With DFT-LDA, we obtain for polar orthorhombic Hf₀.₅Zr₀.₅O₂ (space group 29) with cation-site Ca at 6.25% and compensating O vacancies on 3.12% of the O sublattice (0 GPa, Hf₁₅Zr₁₅Ca₂O₆₂ quasirandom supercell, single configuration) (remark: not checked against measurements) a Hill-averaged bulk modulus of 221 GPa and a Hill-averaged shear modulus of 99 GPa. Calculations on the reaction Mo(cht)(CO)3 → C10H7MoO3* + H* (by C-H scission; Mo(cht)(CO)3 = tricarbonyl(cycloheptatriene)molybdenum) at a full inhibitor layer of aniline (bound by aniline → C6H6N* + ½ H2; 2.0 per nm²), less one molecule per cell, on bare W(110) surface (at a gas pressure of 10 Pa, in a 1.48 nm² simulation cell) with transition-state theory on r2SCAN+rVV10 (remark: not checked against measurements; with estimated vibrations) yield a k_B T² d ln k/dT for the reaction from the adsorbed state at 250 °C of 0.23 eV, a log10 of the forward prefactor in s⁻¹ at 250 °C, with the adsorbed state as the initial state of 13.1, a log k (base 10, k in s⁻¹) for the surface reaction from the adsorbed state at 250 °C of 10.9, a log10(k_rev/s⁻¹) at 250 °C of 3.5 and a base-10 logarithm of the reactive sticking coefficient, 250 °C of 0.0. Calculations on a Ga atom (neighbours O at 1.82, 1.84 and 1.85 Å; nearest metal In at 2.96 Å; 2.19 Å from the defect) at an O vacancy holding one H (charge 0; as H on metal; the missing O was bonded to 2 In and 2 Ga; nearest metals In at 1.7 Å, Zn at 1.8 Å, Ga at 2.2 Å, Ga at 3.2 Å and Ga at 3.6 Å) in a-InGaZnO (In:Ga:Zn = 2:3:1) with HSE06 on r2SCAN geometries (remark: a learned potential made the glass; it may ionize in a larger cell; this form is never the stable one in HSE06) yield an integrated s spin density within the atom's PAW sphere of 0.034 electrons, a p-projected spin density integrated over the atomic PAW sphere of 0.056 electrons and an on-site d spin population (PAW sphere) of 0.021 electrons. With CCSD(T)//ωB97X-D3(BJ), we obtain for the InCl(NH₂)⁺ + NH₂⁻ channel in the electron-impact ion-pair dissociation of gas-phase InCl(NH₂)₂ (remark: not checked against measurements) a 0 K thermochemical limit for the reaction of 9.76 eV. Calculations on AlN (wurtzite, overall cation-site occupancy: Mg 12.5%, Zr 12.5%, adjacent basal planes filled with dopants in turn) (Al₃₆Mg₆Zr₆N₄₈ periodic cell, no epitaxial constraint, relaxed lattice) with HSE06 hybrid DFT yield a low-frequency dielectric constant for E ⊥ c, clamped cell of 9.05 and a clamped static relative permittivity along the c axis of 9.98. Calculations on a shorted capacitor of wurtzite AlN (0001) between O-ended RuO2(100) electrodes (8 cation planes thick, rutile RuO2 strained to fit the film, single domain) with LDA on r2SCAN+rVV10 geometries (remark: the same calculation in HSE06 missed its lab check; an electrode reconstructed; an interface reacted) yield an electron injection barrier at the electrode from which the polarization points away of 3.25 eV, a φ_Bn at the interface where P points from the film into the electrode of 1.93 eV, a hole SBH at the interface on the tail side of the polarization vector of 1.03 eV and a hole barrier height for polarization directed toward the interface of 2.35 eV. With rev-vdW-DF2, we obtain for Ta(CH₃)Cl* → Ta(CH₃)* + Cl* on the N-terminated ε-TaN(101̄1) surface a Ta-Cl separation at the saddle point for the dissociating bond of 3.06 Å, a magnitude of the imaginary vibrational wavenumber at the saddle point, slab kept rigid of 55 cm-1, a Bader charge on the adsorbate in the transition state (net) of 0.24 e and an E_ZPE(TS) − E_ZPE(IS) of -0.05 eV. Calculations on Co(PF₂)* → Co* + PF₂* on the Al/Co-terminated (110) surface of CoAl with r2SCAN+rVV10//rev-vdW-DF2 (remark: this method puts whole depositions too far uphill; the energy of spin polarization is rev-vdW-DF2's; the program warned about an electronic state; the slab's lower magnetic state isn't used) yield a reaction energy at infinite separation of the adsorbed species of -0.52 eV. Calculations on a single Rh adatom on bare W-terminated WC(0001) (no reaction with the surface) with RPBE (remark: the same calculation in r2SCAN+rVV10 missed its lab check) yield an energy released on adsorbing a free atom from vacuum (positive if exothermic) of 5.33 eV. With r2SCAN meta-GGA, we obtain for an O atom (bonded to 2 In and 2 Zn; 3.76 Å from the defect) at interstitial H (charge +1; as a hydroxyl; nearest metals Zn at 2.5 Å, Zn at 2.6 Å, Zn at 2.6 Å, In at 2.7 Å and In at 3.2 Å) in amorphous InGaZnO4 of low density (5.24 g/cm³) (remark: not checked against measurements; a learned potential made the glass; includes a lasting rearrangement of the glass; without the cell's charged background, about 0.2 eV higher per unit of positive charge; with the core hole its sign may differ) a ΔE_B(O 1s, initial state) with respect to the pristine-film O average of 0.45 eV and an initial-state O 1s core-level binding energy shift relative to the same atom in the defect-free structure of 0.07 eV. Calculations on an In atom (bonded to 6 O; to 5 O without the defect; 3.34 Å from the defect) at an O vacancy holding one H (charge +1; as H on metal; the missing O was bonded to 3 In and 1 Ga; nearest metals Ga at 1.8 Å, In at 2.3 Å, In at 2.4 Å, Ga at 3.2 Å and In at 3.3 Å) in amorphous In-Ga oxide (In:Ga = 1:1) with r2SCAN meta-GGA (remark: not checked against measurements; a learned potential made the glass; without the cell's charged background, about 0.2 eV higher per unit of positive charge; with the core hole its sign may differ) yield a ΔE_B(In 1s, initial state) with respect to the pristine-film In average of 0.49 eV and an initial-state In 1s core-level binding energy shift relative to the same atom in the defect-free structure of 0.40 eV. Calculations on gaseous TaCl (name: tantalum monochloride) with CCSD(T)//ωB97X-D3(BJ) (remark: not checked against measurements; includes a large, rough spin-orbit shift; a ground state's spin is unsure) yield a VIE of 7.63 eV and an adiabatic IE of 7.55 eV. Calculations on NH3 adsorbed on hydroxylated anatase TiO2(001), with 4.7 terminal OH per nm² (coverage 0.78 per nm², intact) with rev-vdW-DF2//r2SCAN+rVV10 (remark: not checked against measurements; the real surface's reconstruction is left out; at best metastable, as a reacted form is lower in r2SCAN+rVV10) yield a ΔE_ads (negative means binding) of -0.74 eV. Calculations on the conversion of [TeO(OH)₂(H₂O)] to [TeF(OH)₃(H₂O)] by uptake of one HF molecule in water with LC-ωPBE-D3(BJ)/SMD//B3LYP-D4 with no outer waters (remark: not checked against measurements, and ωB97M-V/SMD's mean absolute error on binding constants is 8.1 log units) yield a log K at 25 °C of 6.3. Calculations on the surface reaction Ru(CH₃CH(CH₂)CH₃)Cl(CO)₃(ads) → RuCl(CO)₃(ads) + CH₃CH(CH₂)CH₃(ads) on Al-terminated RuAl(100) with rev-vdW-DF2 (remark: this method puts whole depositions too far uphill) yield a reaction energy at infinite separation of the adsorbed species of -0.83 eV. Calculations on the reaction SiH2* → SiH* + H* (decomposition of an adsorbed fragment; the group's H moves to a surface Ge atom that is bonded to its site) bridging neighbouring atoms of two dimers in one row (Ge and Ge) on otherwise clean 2×1-reconstructed Ge(001) under an in-plane strain of +1.5% (A = 2.64 nm² per surface cell) with RPBE//r2SCAN+rVV10 (remark: not checked against measurements; a state with two lone dangling bonds may have a lower, spin-polarized form) yield a reaction energy, E(products) − E(reactants) of 0.23 eV. With PBE0-D3(BJ)//ωB97X-D3(BJ), we obtain for the gas-phase dissociation Cu(acac)(NCMe) → Cu(acac) + MeCN (NCMe: acetonitrile, acac: acetylacetonato) (remark: not checked against measurements) a bond dissociation energy at 0 K of 1.23 eV. With HSE06 on r2SCAN geometries, we obtain for an O atom (neighbours Ga at 1.82 Å (which has 4 O), Ga at 1.91 Å (5 O), Ga at 1.93 Å (5 O); 2.64 Å from the defect) at an O vacancy (charge +2; the missing O was bonded to 3 Ga; nearest metals Ga at 2.6 Å, Ga at 2.8 Å, Ga at 2.8 Å, Ga at 3.0 Å and Ga at 3.2 Å) in glassy Ga₂O₃ (remark: such values missed their lab check; a learned potential made the glass) an oxygen-17 quadrupolar coupling C_Q of 5.00 MHz and an EFG tensor asymmetry of 0.15. With RPBE on rescaled rev-vdW-DF2 geometries, we obtain for a single Cl-for-Mo substitution 2.4 Å deep in the Si-terminated (101̄1) slab of hexagonal MoSi₂ (structural relaxation displaces chlorine from the site) (remark: the same calculation in rev-vdW-DF2 missed its lab check on pure metals; metastable, as a structure with a displaced host atom lies over 1 eV lower; reference state: a host atom moved far off its site) an impurity segregation energy, E(this site) − E(same site type 4.6 Å deep) of 0.11 eV. Calculations on an O atom (neighbours In at 2.10 Å (which has 4 O), In at 2.24 Å (6 O), In at 2.42 Å (6 O), In at 2.50 Å (6 O); 3.35 Å from the defect) at an O vacancy (charge +1; the missing O was bonded to 4 In; nearest metals In at 2.1 Å, In at 2.2 Å, In at 2.6 Å, In at 2.6 Å and In at 3.7 Å) in a-InGaZnO (In:Ga:Zn = 3:1:1) with LAK on r2SCAN geometries (remark: a learned potential made the glass; it may ionize in a larger cell; this form is never the stable one in HSE06) yield an integrated s spin density within the atom's PAW sphere of 0.004 electrons and a p-projected spin density integrated over the atomic PAW sphere of 0.053 electrons. With ωB97M-V//ωB97X-D3(BJ), we obtain for the gas-phase dissociation SiCl(OH)⁺ → SiCl + OH⁺ (remark: not checked against measurements) a D(0 K) of 8.90 eV. Calculations on BCl₃ adsorbed on an α-cristobalite SiO₂(101) slab carrying 4.9 Si-CH₃ per nm² (undissociated, 0.61 molecules/nm²) with ωB97M-V//r2SCAN+rVV10 (remark: not checked against measurements) yield a ΔE_ads (negative means binding) of -0.28 eV. Calculations on the reaction CH₃O(a) → HCHO(a) + H(a) on RhSi(011) in the MnP structure with Si termination (axes b < a < c) with harmonic transition-state theory on RPBE//rev-vdW-DF2 yield a 200 °C forward rate constant, log10(k/s⁻¹) of -2.2, a 300 °C forward rate constant, log10(k/s⁻¹) of 0.2, a 400 °C forward rate constant, log10(k/s⁻¹) of 1.9 and a log10(k_rev/s⁻¹) at 300 °C, per site at unit coverages of 7.7. With RPBE, we obtain for the Σ9 (552)/(-1-12)[1-10] asymmetric tilt grain boundary in bcc Nb (remark: the same calculation in r2SCAN missed its lab check) an excess energy of the grain boundary per unit area of 1.176 J m⁻².